| Crystal | Symmetry | System | Method | Remark | Volume [Å³ per atom] |
|---|---|---|---|---|---|
| GaAl$_4$As$_3$P$_2$ | R3m, No. 160 | - | PET-OMAD-S (machine-learned potential) | - | 21.8 |
| CaPbF$_6$ | Fm$\bar{3}$m, No. 225 | - | BLYP | - | 21.3 |
| Zr$_2$TaNbGe$_2$ | Immm, No. 71 | (001) biaxial strain, ε = -1.5% | PBEsol | - | 17.8 |
| FrLuTe$_2$ | P6$_3$/mmc, No. 194 | - | r²SCANh | - | 39.2 |
| Ta$_4$GaAlC$_2$ | P$\bar{6}$m2, No. 187 | - | SOGGA | - | 14.0 |
| SrAg$_2$Se$_2$ | I4/mmm, No. 139 | - | PBEsol | - | 22.6 |
| Mg2ZnN2 | I4/mmm | -1.2% biaxial strain in the (100) plane | LDA | - | 11.3 |
| ScB4N5 | I-4m2 | - | r2SCAN | - | 7.2 |
| SrRu$_2$As$_2$ | I4/mmm, No. 139 | - | HSE06 | - | 19.5 |
| InCu3O2 | P2 | - | MACE-MPA-0+D3(BJ) (machine-learned potential) | doubtful: it relaxed to a cell whose proportions differ from the given one's by over 8% | 14.7 |
| NbV$_3$S$_{10}$ | Pm, No. 6 | - | rVV10 | - | 21.7 |
| CSi$_2$Ge$_3$ | Imm2, No. 44 | - | PET-OMAD-S (machine-learned potential) | - | 17.7 |